According to LAK on r²SCAN geometries, an O atom (bonded to 3 Ga; 2.84 Å from the defect) at an O vacancy (charge +2; the missing O was bonded to 3 Ga; nearest metals Ga at 2.1 Å, Ga at 2.1 Å, Ga at 2.3 Å, Ga at 2.7 Å and Ga at 3.1 Å) in non-crystalline Ga2O3 (remark: such values missed their lab check; a learned potential made the glass) has a quadrupole coupling C_Q of ¹⁷O of 4.24 MHz.